HfZrO4 (Pc), Si on Hf's site next to a vacancy of O, polar orthorhombic phase, Hf and Zr in alternate (001) planes, charge -1, spin 1/2, on the O site with 2 Hf and 1 Zr at a mean 2.11 Å, about C1 symmetry, nucleus: Zr with 7 O at 2.09 to 2.29 Å, 3.12 Å from the atom with the most spin / HSE06 (remark: the isotropic part is numerically unsure by about 3 MHz; the isotropic part lacks core polarization) / zirconium-91 principal hyperfine coupling (smallest in magnitude) 6.21 MHz / A(⁹¹Zr) principal value (middle in magnitude) 16.0 MHz / A(⁹¹Zr) principal value (largest in magnitude) 19.9 MHz
monoclinic ZrO$_{2}$, defect pair of hafnium substituting for zirconium and tantalum substituting for zirconium, charge 0, spin 1/2, about C1 symmetry, nucleus: Zr with 7 O at 2.05 to 2.29 Å, 3.44 Å from the atom with the most spin / HSE06 (remark: hardly checked against measurements for such a metal; the isotropic part is numerically unsure by about 3 MHz; the isotropic part lacks core polarization) / zirconium-91 principal hyperfine coupling (smallest in magnitude) -11.6 MHz / A(⁹¹Zr) principal value (middle in magnitude) -13.3 MHz / A(⁹¹Zr) principal value (largest in magnitude) -13.9 MHz